1. niobium (space group Im-3m, cubic), (110) cleavage through a layer of interstitial H, H coverage 3.24 atoms nm⁻² or 1 per 4 primitive 1×1 cells, no net cell charge, cleavage through a 2.34 Å interlayer gap: RPBE on rescaled r2SCAN geometries (remark: not checked against measurements) change in the rigid work of separation per H atom (from the pure crystal's) -0.20 eV, peak traction (in rigid separation, estimated at r2SCAN's peak opening) 24.6 GPa, relative change in the peak traction (from the pure crystal's, estimated at r2SCAN's peak opening) 7.6 %
2. α-cristobalite SiO2(101) with 4.9 single silanols per nm², band of the bend of OH bonded to Si (mixed with the motion of the slab's own bonds; the lower in wavenumber of 2 such; one mode per cell) at the reacting site after the step Ru(chd)(CO)3 → Ru(chd)(CO)2* + CO (chd = 1,3-cyclohexadiene), 1.6 nm² cell: rev-vdW-DF2 (remark: not checked against measurements; the product may have lower forms) infrared intensity (per cell, field normal to the surface) 12 km/mol
3. monoclinic zirconia, point defect O_i, charge -2, C1 symmetry, atom: the defect's O, with 3 Zr and 4 O as neighbours: PBEsol at r2SCAN's lattice single-atom (Einstein) wavenumber (stiffest axis, with all other atoms held, 72-site cell, one k-point) 538 cm-1
4. amorphous In-Ga-Zn-O (In:Ga:Zn = 2:1:3), In atom (bonded to 5 O; 2.55 Å from the defect) at interstitial H (charge +1; as a hydroxyl; nearest metals In at 2.5 Å, In at 2.6 Å, Ga at 2.6 Å, Zn at 2.7 Å and In at 2.7 Å): LAK on r2SCAN geometries (remark: such values missed their lab check, which had only other elements; a learned potential made the glass) quadrupole coupling C_Q of ¹¹⁵In 250 MHz